DFT results

cubic Ba2TiPoO6 in Fm-3m, No. 225 by r²SCAN => 5p orbital population per Ba atom (occupied states) 5.9, normalized first moment of the occupied Ba 5p projected density of states about the VBM -11.80 eV, 3d orbital population per Ti atom (occupied states) 2.0, normalized first moment of the occupied Ti 3d projected density of states about the VBM -3.81 eV, 6p orbital population per Po atom (occupied states) 1.6, normalized first moment of the occupied Po 6p projected density of states about the VBM -5.52 eV
tetragonal Sr2Au2Bi in P4/mbm, No. 127 by r2SCAN+rVV10 => 5d orbital population per Au atom (occupied states) 9.8, occupied Au 5d band center relative to the Fermi level -4.54 eV, 6s orbital population per Bi atom (occupied states) 1.9, occupied Bi 6s band center relative to the Fermi level -10.82 eV, 6p orbital population per Bi atom (occupied states) 4.1, occupied Bi 6p band center relative to the Fermi level -2.13 eV
trigonal YbRu2O6 in P-31m, No. 162 by r2SCAN shifted to the HSE06 gap => RI (long-wavelength limit) 3.62, electronic contribution to the dielectric constant 13.1, refractive index at 589 nm 2.73, birefringence Δn at long wavelengths 1.326, refractive-index anisotropy at 589 nm 1.452, direct absorption edge (α = 1 μm⁻¹) 1.02 eV
NaLiP2O6 in C2/c by r2SCAN shifted to the HSE06 gap => direct absorption edge (α = 1 μm⁻¹) 8.04 eV, calculated onset energy in excess of the band gap E_g 0.38 eV, direct absorption edge (α = 10 μm⁻¹) 9.28 eV, direct absorption coefficient at 589 nm 0.00 per μm, ideal solar cell efficiency η (thickness L = 0.5 μm, direct absorption) 0.0 %
orthorhombic BaSr2Zn4 in Immm, No. 71 by r²SCAN => volume-normalised absorption cross-section of a small spherical particle in water over 400–700 nm 43 μm²/μm³, volume-normalised absorption cross-section of a small spherical particle in water over 700–1350 nm 5.4 μm²/μm³
rhombohedral Rb4HgAs2 in R-3m, No. 166 by r2SCAN+rVV10 => average QTAIM atomic volume of Rb 33.9 Å³, average QTAIM atomic volume of Hg 41.7 Å³, average QTAIM atomic volume of As 52.0 Å³
monoclinic Ag2SbTeS4 in C2/c, No. 15, 121Sb Mössbauer resonance by r²SCAN => δ(Sb) relative to InSb -7.83 mm/s, quadrupolar coupling constant at the Sb nucleus -1.08 mm/s, antimony electric field gradient (V_zz) 2.46 ×10²¹ V/m², η of the EFG at Sb 0.76
trigonal ZrTi2C3 in P-3m1, No. 164 by r²SCAN => density of states at the Fermi energy 0.13 per eV per atom
orthorhombic SrNiPuS3 in Cmcm, No. 63 by r²SCAN => average QTAIM atomic volume of Sr 18.6 Å³, average QTAIM atomic volume of Ni 13.1 Å³, average QTAIM atomic volume of Pu 18.9 Å³, average QTAIM atomic volume of S 26.2 Å³
tetragonal Y2VIr4Ge3 in P-4m2, No. 115 by r²SCAN => 4d orbital population per Y atom (occupied states) 2.0, occupied Y 4d band center relative to the Fermi level -2.73 eV, 3d orbital population per V atom (occupied states) 3.8, occupied V 3d band center relative to the Fermi level -2.21 eV, 5d orbital population per Ir atom (occupied states) 8.1, occupied Ir 5d band center relative to the Fermi level -3.20 eV
monoclinic Cs3Sr2UO6 in C2/m, No. 12 by HSE => largest absolute integrated magnetization in any U atomic sphere 0.90 μB
monoclinic RbTmMo2O8 in C2/c, No. 15 by r²SCAN => splitting of the top two valence bands 0.06 eV